Calculated properties

DFT-r2SCAN run on crystalline TiN deposited on amorphous HfSiO4 (remark: a learned potential made the glass) finished: Φm of the separated electrode = 2.731 eV, unrelaxed W_sep = 1.094 J/m^2
r²SCAN+rVV10 with dielectric-dependent hybrid r²SCAN band edges run on F-43m InP(100) on F-43m InAs(100), fit 4 (remark: this method missed its lab check) finished: conduction band discontinuity ΔEc (positive if higher in the film) = 0.84 eV; vs lab value: the interface of InP with InAs: conduction band offset = 0.5 eV (InP's edge is the higher)